r2SCAN+rVV10 run on glassy SiO_x at x = 1.75 (Si40O70 structural model), reaction Si-Si + HCl → Si-Cl + H-Si of one molecule with one Si-Si bond, TS, typical 2.34 Å Si–Si bond with attacked Si (3 O, 1 Si) and leaving Si (3 O, 1 Si, angles to the bond 102°, 115°, 120°) (remark: the glass is a bond-switching model; other bonds change too; the highest of 2 saddles) finished: atoms-in-molecules (AIM) charge on the Si undergoing attack = 3.08 e, net atomic charge of the leaving Si from Bader analysis = 3.04 e, Bader effective charge of the Cl atom originating from the molecule = -0.60 e, atoms-in-molecules (AIM) net charge of the transferred hydrogen = -0.68 e
r2SCAN+rVV10 run on amorphous hydrogenated silicon carbonitride (a-SiCN:H) containing 21 at.% hydrogen (Si46N32C26H28 model), reaction Si-C + H2 → Si-H + H-C of one molecule with one Si-C bond, after the molecule has cleaved one typical 1.91 Å bond between the attacked Si center with 2 N and 2 C ligands and a leaving C connected to 1 H and 3 Si at 97, 112 and 127 degrees to that bond (remark: the glass is a bond-switching model) finished: atoms-in-molecules (AIM) charge on the Si undergoing attack = 2.87 e, net atomic charge of the leaving C from Bader analysis = -1.36 e, QTAIM charge of the molecule's attacking H atom = -0.66 e, atoms-in-molecules (AIM) net charge of the transferred hydrogen = -0.05 e
r2SCAN+rVV10 run on amorphous organosilica (SiCOH) with a quarter of its siloxane linkages replaced by Si-CH2-Si (represented by Si32C16O48H32), reaction Si-C + CH3OH → Si-OCH3 + H-C of one molecule with one Si-C bond, bare network before the molecule enters, at one typical 1.88 Å bond between the target Si center with 2 O and 2 C ligands and a leaving C connected to 2 H and 2 Si at 107, 108 and 118 degrees to that bond (remark: the glass is a bond-switching model) finished: atoms-in-molecules (AIM) charge on the Si undergoing attack = 3.03 e, net atomic charge of the leaving C from Bader analysis = -1.46 e
r2SCAN+rVV10 run on amorphous Si42C10O64 cell representing H-free SiOC with 9 at.% C, reaction Si-O + CH3OH → Si-OCH3 + H-O of one molecule with one Si-O bond, reactant complex at a single typical site: bond length 1.67 Å, Si under attack with 3 O and 1 C neighbors, departing O with 2 Si neighbors and a bond angle of 131° (remark: the glass is a bond-switching model; other bonds change too) finished: atoms-in-molecules (AIM) charge on the Si undergoing attack = 3.09 e, net atomic charge of the leaving O from Bader analysis = -1.62 e, Bader effective charge of the O atom originating from the molecule = -1.25 e, atoms-in-molecules (AIM) net charge of the transferred hydrogen = 0.66 e
r2SCAN+rVV10 run on amorphous SiOₓ with x = 1.5 (modelled as Si44O66), reaction Si-Si + HCl → Si-Cl + H-Si of one molecule with one Si-Si bond, at one 2.38 Å bond picked for a low transition state, with the attacked Si bonded to 3 O and 1 Si, and the leaving Si to 2 O and 2 Si at angles of 108°, 108° and 115° to the bond, at the transition state (remark: the glass is a bond-switching model; other bonds change too; the highest of 2 saddles) finished: atoms-in-molecules (AIM) charge on the Si undergoing attack = 3.05 e, net atomic charge of the leaving Si from Bader analysis = 1.87 e, Bader effective charge of the Cl atom originating from the molecule = -0.63 e, atoms-in-molecules (AIM) net charge of the transferred hydrogen = -0.63 e
r2SCAN+rVV10 run on amorphous SiO2 of low density, reaction Si-O + HCl → Si-Cl + H-O of one molecule with one Si-O bond, at one 1.64 Å bond picked for a low product, with the attacked Si bonded to 4 O, and the leaving O to 2 Si at an angle of 134° to the bond, with the molecule beside it, before it reacts (remark: the glass is a bond-switching model) finished: atoms-in-molecules (AIM) charge on the Si undergoing attack = 3.27 e, net atomic charge of the leaving O from Bader analysis = -1.63 e, Bader effective charge of the Cl atom originating from the molecule = -0.32 e, atoms-in-molecules (AIM) net charge of the transferred hydrogen = 0.32 e
r2SCAN+rVV10 run on organosilicate glass (SiCOH) with one methyl group to each Si (modelled as Si22C22O33H66), reaction Si-CH3 + HBr → Si-Br + CH4 of one molecule with one Si-CH3 bond, at one 1.85 Å bond picked for a low transition state, with the attacked Si bonded to 2 O and 2 C, and the leaving C to 3 H and 1 Si at angles of 111°, 111° and 113° to the bond, at the transition state (remark: the glass is a bond-switching model) finished: atoms-in-molecules (AIM) charge on the Si undergoing attack = 2.98 e, net atomic charge of the leaving C from Bader analysis = -0.30 e, Bader effective charge of the Br atom originating from the molecule = -0.69 e, atoms-in-molecules (AIM) net charge of the transferred hydrogen = 0.00 e
r2SCAN+rVV10 run on porous organosilicate glass (SiCOH) with two methyl groups to three Si (modelled as Si27C18O45H54), reaction Si-O + CH3OH → Si-OCH3 + H-O of one molecule with one Si-O bond, at one 1.61 Å bond picked for a low transition state, with the attacked Si bonded to 4 O, and the leaving O to 2 Si at an angle of 148° to the bond, with the molecule beside it, before it reacts (remark: the glass is a bond-switching model) finished: atoms-in-molecules (AIM) charge on the Si undergoing attack = 3.27 e, net atomic charge of the leaving O from Bader analysis = -1.64 e, Bader effective charge of the O atom originating from the molecule = -1.16 e, atoms-in-molecules (AIM) net charge of the transferred hydrogen = 0.60 e
r2SCAN+rVV10 run on hydrogenated amorphous silicon carbide (SiC:H) with 42% H (modelled as Si40C44H60), reaction Si-C + HCl → Si-Cl + H-C of one molecule with one Si-C bond, at one 1.89 Å bond picked for a low product, with the attacked Si bonded to 4 C, and the leaving C to 1 H and 3 Si at angles of 84°, 113° and 116° to the bond, before the molecule comes (remark: the glass is a bond-switching model) finished: atoms-in-molecules (AIM) charge on the Si undergoing attack = 2.78 e, net atomic charge of the leaving C from Bader analysis = -2.03 e
r2SCAN+rVV10 run on Si2N2O (amorphous), reaction Si-O + CH3OH → Si-OCH3 + H-O of one molecule with one Si-O bond, typical bond of 1.61 Å prior to the molecule's approach, Si under attack bonded to 3 O and 1 N, departing O bonded to 2 Si, making 114° with the bond (remark: a learned potential made the glass) finished: atoms-in-molecules (AIM) charge on the Si undergoing attack = 3.18 e, net atomic charge of the leaving O from Bader analysis = -1.63 e
r2SCAN+rVV10 run on methylated silica glass (SiCOH) with three Si atoms per methyl group (simulation cell Si30C10O55H30), reaction Si-O + HBr → Si-Br + H-O of one molecule with one Si-O bond, in the final state after cleaving one typical 1.63 Å bond of a 144° Si–O–Si bridge, attacked Si center with 3 O and 1 C ligands, leaving O linked to 2 Si (remark: the glass is a bond-switching model; the attacked bond doesn't fully break) finished: atoms-in-molecules (AIM) charge on the Si undergoing attack = 3.04 e, net atomic charge of the leaving O from Bader analysis = -1.53 e, Bader effective charge of the Br atom originating from the molecule = -0.70 e, atoms-in-molecules (AIM) net charge of the transferred hydrogen = 0.68 e
r2SCAN+rVV10 run on amorphous Si4O5N2, reaction Si-O + H2 → Si-H + H-O of one molecule with one Si-O bond, at one 1.62 Å bond picked as typical, with the attacked Si bonded to 3 O and 1 N, and the leaving O to 2 Si at an angle of 124° to the bond, at the transition state (remark: a learned potential made the glass; the attacked bond doesn't fully break) finished: atoms-in-molecules (AIM) charge on the Si undergoing attack = 3.17 e, net atomic charge of the leaving O from Bader analysis = -1.54 e, QTAIM charge of the molecule's attacking H atom = -0.62 e, atoms-in-molecules (AIM) net charge of the transferred hydrogen = 0.59 e
r2SCAN+rVV10 run on hydrogenated amorphous silicon, with 10% H (modelled as H12Si108), reaction Si-H + NH3 → Si-NH2 + H2 of one molecule with one Si-H bond, at one 1.5 Å bond picked as typical, with the attacked Si bonded to H at 1.50, Si at 2.35, Si at 2.36 and Si at 2.36 Å, and the leaving H to 1 Si, with the molecule beside it, before it reacts (remark: a learned potential made the glass) finished: atoms-in-molecules (AIM) charge on the Si undergoing attack = 1.19 e, net atomic charge of the leaving H from Bader analysis = -0.64 e, Bader effective charge of the N atom originating from the molecule = -1.43 e, atoms-in-molecules (AIM) net charge of the transferred hydrogen = 0.44 e
r2SCAN+rVV10 run on amorphous SiO2 (OH/Si = 1/6, modeled as Si36O75H6), reaction Si-O + CH3OH → Si-OCH3 + H-O of one molecule with one Si-O bond, one 1.64 Å bond taken as typical, in a 132° Si–O–Si linkage with 4 O on the attacked Si and 2 Si on the leaving-group O, reactant state with the molecule nearby (remark: the glass is a bond-switching model) finished: atoms-in-molecules (AIM) charge on the Si undergoing attack = 3.27 e, net atomic charge of the leaving O from Bader analysis = -1.63 e, Bader effective charge of the O atom originating from the molecule = -1.17 e, atoms-in-molecules (AIM) net charge of the transferred hydrogen = 0.61 e
r2SCAN+rVV10 run on borosilicate glass with an atomic ratio B:Si = 4:15 (modeled as Si30B8O72), reaction Si-O + NH3 → Si-NH2 + H-O of one molecule with one Si-O bond, at one 1.62 Å bond picked for a low transition state, with the attacked Si bonded to 4 O, and the leaving O to 1 B and 1 Si at an angle of 126° to the bond, at the transition state (remark: the glass is a bond-switching model; the highest of 2 saddles; a higher saddle may lie on the way) finished: atoms-in-molecules (AIM) charge on the Si undergoing attack = 3.23 e, net atomic charge of the leaving O from Bader analysis = -1.48 e, Bader effective charge of the N atom originating from the molecule = -1.62 e, atoms-in-molecules (AIM) net charge of the transferred hydrogen = 0.63 e